DFT results

Formula; Symmetry; Method; Remark; Net magnetic moment [μB/atom]
cubic Bi1 C1 Y3; Pm-3m, No. 221; r²SCAN+rVV10; -; 0.0
Nb6Co16Si7; Fm-3m; r²SCAN; -; 0.0
orthorhombic Co1 Nb1 Ta1; Fmmm, No. 69; PBEsol; -; 0.0
orthorhombic calcium scandate (CaSc2O4); Cmcm, No. 63; r²SCAN; -; 0.0
orthorhombic F11 Hf2 La1; Ibam, No. 72; r²SCAN+rVV10; -; 0.0
tetragonal Ag2 Be1 Sn1 Te4; I-42m, No. 121; r²SCAN; -; 0.0
ZrAsH; P-6m2; r²SCAN; -; 0.0
rhombohedral Fe8 Mn1 Ta3; R3m, No. 160; r²SCAN; -; 1.6
orthorhombic As1 Bi1 Ca2 O6; Cmc21, No. 36; r²SCAN; -; 0.0
In2SnTe; I-42d; r²SCAN; -; 0.0
hexagonal Er1 Fe6 Ge2 Sn4; P6/mmm, No. 191; r²SCAN; 4f moments left out; 0.0
tetragonal C4 Mo1 Zr4; I4/m, No. 87; r²SCAN; -; 0.0
orthorhombic Cu1 O2 Rb1; Cmcm, No. 63; r²SCAN+U; -; 0.0
Y3Th; P63/mmc; r²SCAN; the magnetic order is undecided; 0.3
Li3VO4; Pmn21; HSE06; -; 0.0
monoclinic O4 Sn1 Zr1; P2/c, No. 13; PBE0; -; 0.0
tetragonal Ca3 Pd2; I4/mmm, No. 139; r²SCAN+rVV10; -; 0.0
monoclinic copper germanium sulfide; -; r²SCAN+rVV10; -; 0.0
dysprosium aluminate perovskite; -; PBE0; 4f moments left out; 0.0
tetragonal Cu2 Sb2 Sr1; P4/nmm, No. 129; r²SCAN; -; 0.0
langasite-type Sr3Al3NbSi2O14; -; HSE06; -; 0.0
rhombohedral C3 Hf4 N1; R-3m, No. 166; r²SCAN; -; 0.0
inverse perovskite Er3InN; -; PBEsol; 4f moments left out; 0.0
hexagonal Bi1 H1 Zr1; P-6m2, No. 187; optB86b-vdW; -; 0.0